DFT results

Calculations on the interface between fcc Cu(111) and WSi<sub>2</sub>(110) (space group C11b) (listed from the bottom up, matched at 3:1 surface cells, strained by up to 1.9%, close-packed rows parallel) with PBEsol + spin-orbit coupling + Landauer transport (remark: the same calculation in r2SCAN missed its lab check on sharp joins of pure metals; an idealized interface; sensitive to the cell, as the crystal has few channels) yield an AR of 11.1 fΩ m², a mean reflection coefficient for electrons arriving from the bottom Cu layer of 94.1 %, a mean electron reflection probability for incidence from the upper WSi<sub>2</sub> of 52.2 % and a specific Landauer conductance (per unit area) of 0.06612 ×10¹⁵ S/m².

Calculations on gaseous MoO2⁻ (anion of: molybdenum dioxide) with ωB97M-V//ωB97X-D3(BJ) yield a spin multiplicity of the ground state of 4.

With r2SCAN-D4//ωB97X-D3(BJ), we obtain for the gas-phase dissociative ionization e⁻ + BCl(OMe) → B(OMe) + Cl⁺ + 2 e⁻ (remark: not checked against measurements) a thermochemical threshold at 0 K of 16.56 eV.

Calculations on the reaction Ru(EtCp)(NC4H4) → Ru(EtCp)* + NC4H4* (Ru(EtCp)(NC4H4) = (ethylcyclopentadienyl)(pyrrolyl)ruthenium) at a full inhibitor layer of acetylacetone (enol) (bound by Hacac → C5H7O2* + ½ H2; 2.5 per nm²) on Ru(0001) (clean surface) (1.57 nm² cell) with optB88-vdW//r2SCAN+rVV10 (remark: not checked against measurements; the inhibitors move aside, over an unknown barrier) yield a reaction energy with the products still adsorbed, referenced to the separated reactants of 0.80 eV.